According to TASK, Na<sub>2</sub>Rh in Fm-3m, no. 225 (under 1 GPa pressure) has an electronic density of states near the Fermi level (within about 0.2 eV) of 1.492 states/eV per atom, a Fermi velocity averaged over the Fermi surface of 1.033 10⁵ m/s, a near-E<sub>F</sub> spin polarization of -99.62 % and a maximum local spin moment of 0.889 Bohr magnetons.
According to HSE06, BaCuP in P6<sub>3</sub>/mmc, no. 194 has an electronic density of states near the Fermi level (within about 0.2 eV) of 0.025 states/eV per atom.
According to PBEsol, Zn<sub>3</sub>InAl in P6<sub>3</sub>mc, no. 186 (remark: doubtful: the k-mesh, or the interpolation on it, may be too coarse) has an electronic density of states near the Fermi level (within about 0.2 eV) of 0.364 states/eV per atom.
At the HSE06 level, TaRhIr2 in P4/mmm (on the lattice of TaRhNi2) shows an electronic density of states near the Fermi level (within about 0.2 eV) of 0.223 states/eV per atom and a Fermi velocity averaged over the Fermi surface of 8.979 10⁵ m/s.
At the r2SCAN+D3(BJ) level, ZrTi<sub>2</sub>Se<sub>6</sub> in P-3m1, no. 164 (-3.6% axial strain along [1-100] at fixed cross-section) shows an electronic density of states near the Fermi level (within about 0.2 eV) of 0.193 states/eV per atom, an E<sub>strain</sub> of 11.21 meV per atom and an axial stress under uniaxial loading (tensile positive) of -4.491 GPa.
At the PBEsol level, TiCr<sub>2</sub>Mn in F-43m, no. 216 shows an electronic density of states near the Fermi level (within about 0.2 eV) of 0.658 states/eV per atom, a Fermi velocity averaged over the Fermi surface of 4.159 10⁵ m/s, a G<sub>VRH</sub> of 93.61 GPa, a Hill-averaged Young's modulus of 248.1 GPa, a c<sub>11</sub> of 441.5 GPa and a c<sub>12</sub> of 134.1 GPa.
According to r²SCAN, MoTeS4 in P2/m (+1% biaxial strain in the (100) plane) has an electronic density of states near the Fermi level (within about 0.2 eV) of 0.174 states/eV per atom, a near-E<sub>F</sub> spin polarization of 99.81 % and a maximum local spin moment of 1.762 Bohr magnetons.
According to PBEsol+SOC, Ca<sub>2</sub>Rh<sub>3</sub>Cd in R-3m, no. 166 has an electronic density of states near the Fermi level (within about 0.2 eV) of 0.896 states/eV per atom.